Computed values

[r2SCAN] Ni1 Si2 [Fm-3m, No. 225], unsupported (111) film with a thickness of 0.62 nm, made, 6 atomic layers thick, terminated on each side by Si 0.78 Å above the next Ni plane before relaxation, ordered top-side Cl adsorption at 8×10¹⁴ atoms/cm²: Cl height above the topmost atom of the film = 2.05 angstrom, closest contact distance from adsorbed chlorine to any silicon atom = 2.05 angstrom
[r2SCAN] Al [Fm-3m, No. 225], unsupported (111) film with a thickness of 1.15 nm, made, 5-atomic-layer slab, ordered Cl adsorption on the top side at a coverage of 7.3 × 10¹⁴ atoms/cm²: Cl height above the topmost atom of the film = 1.88 angstrom, closest contact distance from adsorbed chlorine to any aluminum atom = 2.37 angstrom, shortest distance from adsorbed Cl to Cl = 2.82 Å
[r2SCAN] Mo [Im-3m, No. 229], unsupported (100) film with a thickness of 1.1 nm, made, 7-atomic-layer slab, ordered Cl adsorption on the top side at a coverage of 10.1 × 10¹⁴ atoms/cm²: Cl height above the topmost atom of the film = 1.85 angstrom, closest contact distance from adsorbed chlorine to any molybdenum atom = 2.43 angstrom